Calculated properties

When a W-on-Ti substitution in tetragonal TiNb2Pt [P42/mmc, tetragonal] (1 in 8) is calculated with GAM, the density of states within about 0.4 eV of the Fermi level is 0.992 states/eV per atom.

When the (001) surface of AgTeF6 [Fm-3m] (8.6 Å film) is calculated with TM (remark: doubtful: it includes the strain energy of another functional's geometry), the surface energy is 0.18 J/m2.